First-principles data

| Compound | Symmetry | Case | Theory | Remark | Result |
|---|---|---|---|---|---|
| aqueous conversion of [Ta(C5H8NO4)(OH)4(H2O)] (octahedral, singlet, ligand bound by 1 carboxyl O, protonated at amine N) to [Ta(C5H7NO4)(OH)3] (octahedral, singlet, ligand bound by 1 amine N and 2 carboxyl O) | - | balanced by liquid water; ligand, in any protonation state: L-glutamate | ωB97M-V/SMD//B3LYP-D4 with no outer waters | not checked against measurements | ΔG⦵ at 25 °C -28.9 kJ mol⁻¹ |
| Si(OEt)4 adsorbed on bare Cu2O(111) | - | coverage 0.81 per nm², intact | HSE06-D3//r2SCAN+rVV10 | not checked against measurements | E_ads (negative for stable adsorption) -2.61 eV |
| cubic Y2O3 | Ia-3 | F on O's site next to Ge on Y's site, charge -1, spin 1/2, on the Y site with 6 O at a mean 2.28 Å, about C1 symmetry, nucleus: Y with 6 O at 2.28 to 2.32 Å, 3.29 Å from the atom with the most spin | PBEsol on HSE06 geometries | the isotropic part lacks core polarization | isotropic hyperfine constant a of yttrium-89 -1.84 MHz; Y-89 axial HFCC b (A∥ = a_iso + 2b) -0.79 MHz |
| O dangling bond (backed by one Si) with added F near the interface of SiO2 on Si(001) (model 3) | - | a-SiO2 side of interface 1, d = 5.4 Å | HISS | one site in one model; the site was built around H, so may be tight; a lower structure may be missing; not checked against measurements | F binding energy at fixed charge state q = 0 (free-atom reference, positive = bound) 1.76 eV |
| polar orthorhombic (Pca21) Hf0.5Zr0.5O2 with Zn on 3.12% of the cation sites and compensating vacancies on 1.56% of the O sites | - | (001)-oriented film at -2% epitaxial strain, biaxial, one Zr16Hf15ZnO63 special quasirandom structure, uniform switching in which polar layers become spacers and vice versa | r2SCAN+rVV10 | not checked against measurements | polarization switching barrier 65.2 meV per formula unit; energy difference between the reversed and initial states at fixed dopant positions 24.1 meV per formula unit; spontaneous polarisation along c, taken as half the switched charge 57.0 μC cm⁻² |
| monoclinic HfO2(010) between platinum(111) electrodes | - | O atom (bonded to 1 Si at 1.75 Å and 3 Hf at 2.17 to 2.35 Å; bonded to the added Si; 4.1 Å into the monoclinic HfO2(010) from the electrode's outer plane) at Si on Hf's site (3.2 Å into the monoclinic HfO2(010) from the electrode's outer plane) in a stack | LAK ΔSCF on r2SCAN geometries | atoms' shifts narrowly missed their lab check; one small model of the interface; atoms move off their sites; the oxide's binding energies are probably too high | O 1s core-electron binding energy (CEBE) from the Fermi level, with one-line calibration to experiment 531.35 eV |
| the reaction Ti(N(CH3)2)3(Cp)* + H* → Ti(N(CH3)2)3* + CpH* on N/Ti-terminated TiN(100) | - | - | harmonic transition-state theory on r2SCAN+rVV10//rev-vdW-DF2 | the same calculation in rev-vdW-DF2 missed its lab check on barriers; the path may rise further; a lower path, on which other bonds change too, may exist; only an estimate, as no saddle converged | log₁₀(k_1/s⁻¹), forward step, per site with θ = 1 for each adsorbed reactant, T = 200 °C -12.4; log₁₀(k_1/s⁻¹), forward step, per site with θ = 1 for each adsorbed reactant, T = 300 °C -7.3; log₁₀(k_1/s⁻¹), forward step, per site with θ = 1 for each adsorbed reactant, T = 400 °C -3.7 |
| reaction Al(N(CH3)2)3* → Al(N(CH3)2)2* + N(CH3)2* on Al-terminated θ-CuAl2(001) precovered with 2.2 Me-amd per nm² | - | 1.83 nm² cell, Me-amd: N,N'-dimethylacetamidinate | harmonic transition-state theory on RPBE//rev-vdW-DF2 | the layer rearranges into a higher form than its reference, and a lower one may exist; the layer has a lower arrangement that the search missed; may be too fast, as any rise to the separated fragments isn't counted; the reactant is unbound in this method, so this means little | log10 of the forward rate constant in s⁻¹ at 200 °C 0.3; log10 of the forward rate constant in s⁻¹ at 300 °C 2.6; log10 of the forward rate constant in s⁻¹ at 400 °C 4.2 |
| amorphous indium gallium oxide with an atomic In:Ga ratio of 1:1 | - | Ga atom (bonded to 4 O; 3.15 Å from the defect) at interstitial H (charge -1; as a hydroxyl; nearest metals In at 2.4 Å, Ga at 2.4 Å, Ga at 2.5 Å, Ga at 2.8 Å and Ga at 3.1 Å) | DFT-r2SCAN | not checked against measurements; a learned potential made the glass; it may ionize in a larger cell; metals trap two of the electrons, and in HSE06 such forms are almost never as stable as charge +1; without the cell's charged background, about 0.2 eV higher per unit of positive charge; with the core hole its sign may differ | Ga 1s BE shift (initial state only) vs. mean Ga BE of the defect-free film 0.47 eV; initial-state chemical shift of the Ga 1s XPS binding energy from the same atom's defect-free value -0.12 eV |
| clean Ru(0001) | - | gain peak (mostly the C-H stretch of CH bonded to two C and Ru; the lower in wavenumber of 2 such) in the infrared difference spectrum (after less before, reacting groups only, field normal to the surface, 20 cm-1 line width) of the step RuCp2 → Ru(C5H5)* + C5H5*, cell area 1.0 nm² | r2SCAN+rVV10 | not checked against measurements; the product may have lower forms | increase in infrared intensity per cell (equivalent single line of the same height) 1.0 km/mol |
| an O vacancy with added F near the interface of Al2O3 on GaN(0001) | - | 1.1 Å into the amorphous Al2O3 from interface 2, the N face, (000-1), of GaN against Al2O3 | DFT-r2SCAN | one site in one model; not checked against measurements | F binding energy at fixed charge state q = +1 (free-atom reference, positive = bound) 7.16 eV |
| amorphous Ga-Zn oxide (Ga:Zn = 5:1) | - | O atom (neighbours Ga at 1.87 Å (which has 5 O), Ga at 1.93 Å (5 O), Ga at 1.95 Å (5 O)), defect-free, quenched sample 3, 1 eV broadening, energy scale calibrated to ZnO's measured peak | LAK with a full core hole on r2SCAN geometries | such values missed their lab check; a learned potential made the glass | leading-edge position of the O K-edge XAS at σ_abs = 0.25 Mb 532.57 eV; centroid energy of the O K-edge absorption spectrum between 528 and 548 eV 539.02 eV; position of the 1st of 2 absorption peaks at the O K edge 534.2 eV; O K-edge NEXAFS peak energy (2nd peak out of 2) 539.5 eV |
| tantalum diboride | P6/mmm, no. 191 | Rh incorporated on the B sublattice (Rh_B) | PBEsol on r2SCAN geometries | not checked against measurements | heat of solution of rhodium (references: bulk Rh and bulk B) 1.40 eV |
| clean GaN(10-10), with one Mg atom in the nearest like top site that isn't bonded to the site | - | reaction NH3(g) → NH2* + H* (dissociative adsorption; NH2 goes to the Ga atom and H to the N atom) at two bonded surface atoms (bare Ga and bare N), 1.32 nm² cell | r2SCAN+rVV10 | - | transition-state interatomic distance of the N–Ga bond made in the reaction 2.00 Å; transition-state interatomic distance of the H–N bond made in the reaction 1.39 Å; d(N–H) at the TS (bond cleaved) 1.27 Å; lower bound on ν‡ (imaginary mode, absolute value) 1355 cm-1 |
| amorphous In-Zn oxide (In:Zn = 5:1) | - | In atom (neighbours O at 2.09, 2.13, 2.18, 2.18 and 2.18 Å; H at 1.87 Å; nearest metal In at 3.13 Å; 1.87 Å from the defect) at an O vacancy with one H 3.7 Å away (charge -1; as H on metal; the missing O was bonded to 3 In; the metals nearest to the vacant site are In at 1.9 Å, In at 2.0 Å, In at 2.4 Å, In at 2.7 Å and Zn at 4.0 Å) | HSE06 ΔSCF on r2SCAN geometries | not checked against measurements; a learned potential made the glass; the structure isn't a minimum in HSE06; it may ionize in a larger cell; metals trap two of the electrons, and in HSE06 such forms are almost never as stable as charge +1; without the cell's charged background, about 0.2 eV higher per unit of positive charge | In 3d BE shift vs. mean In BE of the defect-free film -0.66 eV |
| breaking of the Si–N bond by an aqueous H2PO4⁻ ion in a Si(OSiH3)(NH2)2-NHSiH3 cluster representing silicon oxynitride | - | plus 3 explicit H2O, etchant conc. 1 M, proceeding associatively | ωB97M-V/SMD//B3LYP-D4 | this method missed its lab check; the change with temperature is unreliable; ωB97M-V's Si-N barriers are far below those from measured etch rates | maximum Gibbs energy rise from the reactants or any minimum to a later transition state at 80 °C 44.1 kJ mol⁻¹; log₁₀(k_TST/s⁻¹) per bond (80 °C, [etchant] = 1 M) 6.4; maximum Gibbs energy rise from the reactants or any minimum to a later transition state at 160 °C 60.3 kJ mol⁻¹; log₁₀(k_TST/s⁻¹) per bond (160 °C, [etchant] = 1 M) 5.7 |
| tetragonal STO | I4/mcm, no. 140 | Hg incorporated on the Ti sublattice (Hg_Ti), spin state with total moment 1 μB for defect charge -1 and 0 μB for defect charge -2 | HISS + one-dimensional multiphonon theory with HSE06 coupling | one charge is never the lowest (negative U); the carrier changes its orbital on the way; depends on the cell's size; may include a distortion of the host itself; from an extrapolated curve; other routes probably dominate; such values missed their lab check badly, and real capture can be far faster | direct nonradiative multiphonon hole capture cross section at room temperature, initial charge state -2 4.9e-15 cm² |
| amorphous SiO2 terminated with free OH groups at 1.4 per nm² | - | etch step (*O)SiF3 + HF(g) + HF(g) → *OH + HF(g) + SiF4(g) (HF breaking the last Si-O back bond, with a second HF as the proton's relay; once the site has reacted with 2 HF), initial coordination shell of the reacting Si: 3 F at 1.56, 1.57 and 1.58 Å plus 1 O at 1.59 Å, scissile bond 1.59 Å, supercell area 1.45 nm² | HSE06-D3(BJ)//r2SCAN+rVV10 with a ωB97M-V cluster correction | r2SCAN+rVV10 missed its lab check on barriers; a higher saddle may lie on the way; one patch of a glass that a learned potential made; one site of one small amorphous model; the surface is metastable, as it has a lower form | activation energy from the adsorbed state 1.17 eV; E(TS) − E(separated reactants) 0.06 eV; transition-state energy relative to the adsorbed products 0.85 eV; max(E_later − E_earlier) over all pairs of states on the reaction pathway, desorption included 1.21 eV |
| (2×2)-O_fcc/Ir(111) at θ_O = 0.25 | - | Si atom (bonded to 2 Cl, and to O and Ir of the surface) of intact adsorbed SiCl2, adsorption density 0.98 nm⁻² | RPBE ΔSCF on r2SCAN+rVV10 geometries | its lab check passed, but had no case like this; a bond of the surface opens | E_B(Si 2p3/2) (E_F = 0, calibrated to one experimental line) 100.66 eV |
| A-type lanthana | - | vacancy-F pair (V_O–F_O), charge -3, spin 1, on the O site with 6 La at a mean 2.73 Å and the O site with 4 La at a mean 2.39 Å, about C1 symmetry, nucleus: La with 6 O at 2.41 to 2.94 Å, 3.71 Å from the atom with the most spin | DFT-HSE06 | hardly checked against measurements for such a metal; the ground state is unsure; the orbital term is left out, and may be large; the isotropic part lacks core polarization | lanthanum-139 principal hyperfine constant closest to zero -8.68 MHz; principal ¹³⁹La hyperfine coupling of second-largest magnitude -10.1 MHz; lanthanum-139 principal hyperfine constant A_zz (largest in magnitude) -19.3 MHz |
| non-crystalline In–Ga–Zn oxide with [In]:[Ga]:[Zn] = 5:1:3 | - | O atom (bonded to 3 In at 2.08 to 2.17 Å), no defects, quench #6 | DFT-r2SCAN | such values missed their lab check; a learned potential made the glass | C_Q(¹⁷O) 4.92 MHz; electric field gradient asymmetry parameter 0.51 |
| hydroxyl-terminated α-Al2O3(0001) (15.3 μ-OH/nm²) | - | band of the C-H stretch of CH bonded to two C and Ru (the higher in wavenumber of 2 such; one mode per cell) at the reacting site after the step Ru(chd)(CO)3 → Ru(chd)(CO)2* + CO (chd = 1,3-cyclohexadiene), cell area 1.4 nm² | rev-vdW-DF2 | the product may have lower forms | mean bond distance of the stretching bonds 1.094 Å |
| wurtzite GaN | P63mc | Si on Ga's site next to interstitial H, net spin 1 μB at charge +1 and 0 μB at charge 0 | DFT-HSE06 | one charge is never the lowest (negative U); the pair isn't bound at some charges | total mass-weighted distortion ΔQ (+1/0) 1.87 amu^½ Å; maximum atomic displacement between charge states +1 and 0 0.27 Å |
| amorphous In-Zn oxide (In:Zn = 1:2) | - | O atom (bonded to 1 In and 3 Zn; 3.65 Å from the defect) at an O vacancy (charge +2; the missing O was bonded to 2 In and 2 Zn; nearest metals Zn at 2.3 Å, Zn at 2.3 Å, In at 2.7 Å, In at 3.0 Å and Zn at 3.0 Å) | DFT-r2SCAN | not checked against measurements; a learned potential made the glass; without the cell's charged background, about 0.2 eV higher per unit of positive charge; with the core hole its sign may differ | O 1s BE shift (initial state only) vs. mean O BE of the defect-free film -0.07 eV; initial-state chemical shift of the O 1s XPS binding energy from the same atom's defect-free value 0.15 eV |